{"compound": "an O vacancy with 2 La in place of 2 Hf beside it near the interface of amorphous HfO2 on amorphous SiO2", "system": "2.7 Å into the amorphous HfO2 from interface 1", "method": "HISS", "remark": "one site in one model; the glass itself may hold the carrier; includes a wider rearrangement of the stack; the same calculation in HSE06 missed its lab check", "E_t − E_v (0/-1), a-HfO2 [eV]": 5.62, "E_t − E_v (-1/-2), a-HfO2 [eV]": 6.08}